[r²SCAN] amorphous In-Zn mixed oxide with a molar In-to-Zn ratio of 1:3, Zn atom (with a share of the trapped electrons; neighbours O at 1.92, 1.95 and 2.33 Å; nearest metal In at 2.51 Å; 2.68 Å from the defect) at interstitial H (charge -1; as a hydroxyl; nearest metals Zn at 2.5 Å, Zn at 2.6 Å, Zn at 2.7 Å, Zn at 2.7 Å and In at 2.9 Å) (remark: not checked against measurements; a learned potential made the glass; it may ionize in a larger cell; metals trap two of the electrons, and in HSE06 such forms are almost never as stable as charge +1; includes a lasting rearrangement of the glass; without the cell's charged background, about 0.2 eV higher per unit of positive charge; with the core hole its sign may differ): initial-state contribution to the Zn 1s binding energy shift from the average over Zn atoms in the defect-free film = 0.84 eV, defect-induced initial-state shift in the Zn 1s binding energy of the same atom = 0.55 eV
[GGA-PBEsol] pristine (010) face of beta-Ga2O3, band of the rock of CH3 bonded to N (mixed with the antisymmetric deformation of CH3 bonded to N; the highest in wavenumber of 3 such; one mode per cell) at the reacting site after the step SiMe3(NMe2) → SiMe3* + NMe2*, cell area 1.4 nm² (remark: not checked against measurements; the product may have lower forms): IR intensity per cell with the field normal to the surface = 0.8 km/mol
[ωB97M-V/C-PCM//B3LYP-D4] Si–Si bond breaking by F⁻ attack on Si(SiH3)F2-SiH3 in water (cluster model for Si), plus 6 explicit H2O, etchant conc. 1 M, proceeding associatively (remark: this method missed its lab check): free-energy change for forming the third intermediate (cleaved bond, new group at the reaction centre) from the separated reactants at 25 °C = 28.9 kJ/mol, relative Gibbs energy of TS4 (2 H transfers, 25 °C, separated reactants taken as zero) = 26.8 kJ/mol, ΔG(separated reactants → product complex) at 25 °C = -139.0 kJ/mol
[RPBE//rev-vdW-DF2] the reaction Ru(CH2C(CH)CH2)(CO)3* → Ru(CO)3* + CH2C(CH)CH2* on Ru(0001) precovered with 12.6 O per nm², 1.59 nm² cell (remark: the barrier may be too high, as the path starts above the reactants' lowest state; it binds differently on the clean surface; the clean surface's cell may differ in width; the clean surface's value is doubtful): difference in gas-referenced transition-state energy between the covered and clean surfaces (covered − clean) = 5.18 eV
[rev-vdW-DF2] the reaction W((CH3)3CN)2(N(CH3)2)2* → W(CH3C(CH2)(CH3)N)((CH3)3CN)(N(CH3)2)2* + H* on Si-terminated tetragonal WSi2(112) (remark: this method puts whole depositions too far uphill): ΔEr (each adsorbed species calculated separately) = -0.57 eV
[RPBE] single adsorbed nickel atom on (111)-oriented gold strained 3% in biaxial tension (remark: the same calculation in r2SCAN+rVV10 missed its lab check on metal adatoms; functionals disagree on its spin): Eb of the adatom relative to the free atom (negative = bound) = -2.678 eV
[r²SCAN+rVV10] H-terminated Si0.5Ge0.5(100)-(2×1) with one H per dimer atom, etch step (*Ge)(*Si)GeF2 + HF(g) → (*Ge)GeF3 + *SiH (HF breaking the Ge-Si back bond; once the site has reacted with 1 HF), at the Ge coordinated before reaction to two F (1.75, 1.77 Å), one Si (2.39 Å) and one Ge (2.43 Å), the 2.39 Å bond breaking, 1.22 nm² cell (remark: not checked against measurements; one random arrangement of the alloy): adsorption energy of the pre-reaction complex (negative if exothermic) = -0.45 eV, reaction energy ΔEr (product relative to isolated reactants) = -0.30 eV
[HSE06 on r²SCAN geometries] amorphous 5:1:3 indium-gallium-zinc oxide, Zn atom (bonded to 3 O and 1 H; to 4 O without the defect; 1.84 Å from the defect) at an O vacancy with one H 3.0 Å away (charge -1; as H on metal; the missing O was bonded to 1 Ga and 2 Zn; the metals nearest to the vacant site are Ga at 1.6 Å, Zn at 1.7 Å, Zn at 2.0 Å, Zn at 3.0 Å and Zn at 3.2 Å) (remark: such values missed their lab check; a learned potential made the glass; it may ionize in a larger cell; metals trap two of the electrons, and in HSE06 such forms are almost never as stable as charge +1): ⁶⁷Zn C_Q = 32.8 MHz
[DD-r²SCAN] monoclinic ZrO2 (P21/c), Ir on Zr's site, net spin 0 μB at charge -1 and 1 μB at charge -2 (remark: a lower electronic state was found; one charge is never the lowest (negative U); such values missed their lab check): lattice relaxation energy in charge state -1, starting from the relaxed structure of charge state -2 = 3.20 eV
[r²SCAN+rVV10] glassy HfSiO4, reaction Si-O + HBr → Si-Br + H-O of one molecule with one Si-O bond, one 1.6 Å bond screened for low saddle-point and product energies, nearest neighbours 4 O for the attacked Si and 2 Si for the leaving O, whose bond angle is 130° (remark: barely checked against measurements; a learned potential made the glass; other bonds change too; probably about 0.2 eV too low, to judge by coupled cluster on molecules; the search is unsure in glasses with a metal; the highest of 2 saddles; the attacked bond doesn't fully break; a higher saddle may lie on the way): barrier height ΔE‡ relative to the infinitely separated molecule and glass = 0.48 eV
[r²SCAN+rVV10//rev-vdW-DF2] the reaction SiH3CH3* → CH3* + SiH3* on Si-terminated tetragonal MoSi2(112) precovered with 3.6 (Cp) per nm², 1.65 nm² cell (remark: the same calculation in rev-vdW-DF2 missed its lab check on clean surfaces' barriers; the barrier may be too high, as the path starts above the reactants' lowest state; the layer rearranges into a higher form than its reference, and a lower one may exist; the search may have missed a lower arrangement of the layer; the clean surface was searched harder than the layer; the clean surface's cell may differ in width; it binds differently on the clean surface): difference in gas-referenced transition-state energy between the covered and clean surfaces (covered − clean) = 1.37 eV
[r²SCAN ΔSCF on r²SCAN+rVV10 geometries] bare TiN(100) surface, F atom (bonded to Ti of the surface) of reacted CF (split into C (on N and Ti) and F (on Ti)), surface coverage 0.86 nm⁻² (remark: its lab check passed, but had no case like this; other products may be lower): F 1s core-level binding energy (CLBE, Fermi-level reference, aligned to one measured peak) = 683.98 eV